Computed values

Formula  Space group  Case  Method  Theoretical min. direct gap [eV]
BaHgPbSe3  P-6  -  DFT-PBE  1.062
ordered Si₀.₈₇₅Ge₀.₁₂₅  P-43m  (001) biaxial strain, ε = +1.2%  GLLB-SC  0.611
ordered Ge₀.₅Sn₂.₅N₄  I-4  -  HSE06@PBE  0.809
Sn₂GeSiO₆  R3  -  AM05  3.130